[MS1] cubic Dy₂CuAu [Fm3̄m, no. 225]: average DOS within approximately ±0.2 eV of the Fermi level = 4.212 states/eV per atom, average Fermi velocity = 0.877 10⁵ m/s, degree of spin polarisation around EF = -87.56 %, maximum spin magnetic moment on a single atom = 4.562 Bohr magnetons
[HISS] α-arsenic: average DOS within approximately ±0.2 eV of the Fermi level = 0.033 states/eV per atom
[r2SCAN+SOC] kotulskite (palladium monotelluride), -1.5% uniaxial strain parallel to [0001]: average DOS within approximately ±0.2 eV of the Fermi level = 0.526 states/eV per atom, average Fermi velocity = 5.386 10⁵ m/s, energy relative to the unstrained structure = 1.564 meV/atom, σ (uniaxial, tension positive) = -1.567 GPa
[PBEsol+D3] tetragonal SrAg₂Si₂ [I4/mmm, no. 139], fixed SrAg₂Zn₂ cell: average DOS within approximately ±0.2 eV of the Fermi level = 0.347 states/eV per atom
[DFT-PBEsol] tetragonal Fe₂RuIn₃ [P4/mmm, no. 123]: average DOS within approximately ±0.2 eV of the Fermi level = 1.095 states/eV per atom, degree of spin polarisation around EF = -65.18 %, G_VRH = 47.17 GPa, aggregate Young's modulus Y (VRH) = 125.5 GPa, single-crystal elastic constant C11 = 136.0 GPa, single-crystal elastic constant C12 = 97.58 GPa
[DFT-PBEsol] HfNbMo [Imma]: average DOS within approximately ±0.2 eV of the Fermi level = 0.976 states/eV per atom, G_VRH = 60.68 GPa, aggregate Young's modulus Y (VRH) = 163.8 GPa, directionally averaged bare plasma frequency = 4.711 eV, direction-averaged ρλ = 10.47 10⁻¹⁶ Ω m², ν_VRH = 0.350
[r2SCAN+D3(BJ)-ATM] hexagonal AgScGa [P6₃/mmc, no. 194]: average DOS within approximately ±0.2 eV of the Fermi level = 0.602 states/eV per atom
[BEEF-vdW] D019 WCo₃: average DOS within approximately ±0.2 eV of the Fermi level = 0.626 states/eV per atom, degree of spin polarisation around EF = -26.36 %, maximum spin magnetic moment on a single atom = 0.401 Bohr magnetons
[WC] trigonal Hf₂N (dihafnium nitride) [P3̄m1, no. 164]: average DOS within approximately ±0.2 eV of the Fermi level = 0.812 states/eV per atom, average Fermi velocity = 3.057 10⁵ m/s
[EV93] In2Al2NAs3 [Amm2]: average DOS within approximately ±0.2 eV of the Fermi level = 0.102 states/eV per atom
[DFT-r2SCAN] orthorhombic BaZnIn₂Ge [Imm2, no. 44]: average DOS within approximately ±0.2 eV of the Fermi level = 0.263 states/eV per atom, directionally averaged bare plasma frequency = 3.461 eV, direction-averaged ρλ = 29.74 10⁻¹⁶ Ω m²
[DFT-r2SCAN] rhombohedral Hf₂WGa₃ [R3̄m, no. 166]: average DOS within approximately ±0.2 eV of the Fermi level = 0.460 states/eV per atom
[OFR2] MgSn2 [P-62m], on the lattice of MgIn2 (remark: doubtful): average DOS within approximately ±0.2 eV of the Fermi level = 0.460 states/eV per atom
[DFT-HSE06] SnTe2 [P-3m1]: average DOS within approximately ±0.2 eV of the Fermi level = 0.406 states/eV per atom
[DFT-r2SCAN] tetragonal ZnAu₂Al [P4/mmm, no. 123], fixed MgAu₂Al cell: average DOS within approximately ±0.2 eV of the Fermi level = 0.249 states/eV per atom, average Fermi velocity = 12.65 10⁵ m/s, directionally averaged bare plasma frequency = 8.348 eV, unscreened plasma energy in the basal plane = 8.278 eV, Drude plasma frequency for light polarized along c = 8.486 eV, direction-averaged ρλ = 9.827 10⁻¹⁶ Ω m²
[LAK] orthorhombic HfNb₂AlC₄ [Pmmm, no. 47]: average DOS within approximately ±0.2 eV of the Fermi level = 0.210 states/eV per atom
[AM05] tetragonal Rh₂ZnSi [P4/mmm, no. 123], fixed Rh₂ZnAl cell: average DOS within approximately ±0.2 eV of the Fermi level = 0.350 states/eV per atom, average Fermi velocity = 4.780 10⁵ m/s
[DFT-HSE06] orthorhombic ZrGa₂ [Cmcm, no. 63]: average DOS within approximately ±0.2 eV of the Fermi level = 0.476 states/eV per atom
[mBEEF] Mg2Sc6O [Fm-3m]: average DOS within approximately ±0.2 eV of the Fermi level = 0.944 states/eV per atom
[DFT-HSE06] tetragonal HfSb₂ (hafnium diantimonide) [I4/mmm, no. 139]: average DOS within approximately ±0.2 eV of the Fermi level = 0.351 states/eV per atom, average Fermi velocity = 9.512 10⁵ m/s
[HSE06+D3(BJ)] monoclinic KSeS₇ [Cm, no. 8]: average DOS within approximately ±0.2 eV of the Fermi level = 0.235 states/eV per atom
[DFT-r2SCAN] tetragonal Au₃Cu [I4/mmm, no. 139]: average DOS within approximately ±0.2 eV of the Fermi level = 0.269 states/eV per atom, average Fermi velocity = 11.88 10⁵ m/s
[DFT-PBEsol] NbAgGa2 [P4/mmm]: average DOS within approximately ±0.2 eV of the Fermi level = 0.301 states/eV per atom, directionally averaged bare plasma frequency = 4.981 eV, unscreened plasma energy in the basal plane = 4.835 eV, Drude plasma frequency for light polarized along c = 5.261 eV, direction-averaged ρλ = 16.62 10⁻¹⁶ Ω m², basal-plane resistivity scaling figure of merit (ρ0λ) = 17.69 10⁻¹⁶ Ω m²
[DFT (LDA)] tetragonal CaPtAl [P4/nmm, no. 129]: average DOS within approximately ±0.2 eV of the Fermi level = 0.517 states/eV per atom